Cd5MgS5Se in No. 156 | hybrid DFT (HSE06) | computed direct band gap: 2.354 eV
B2PSb in No. 160 | hybrid DFT (HSE06) | computed direct band gap: 2.242 eV
AlAsIn3P3 in No. 38, (010) plane strained biaxially by +1.2% | r2SCAN+D3(BJ)-ATM | computed direct band gap: 1.237 eV
magnesium cadmium sulfide (MgCd2S3) in No. 71 | DFT (PBEsol) | computed direct band gap: 0.629 eV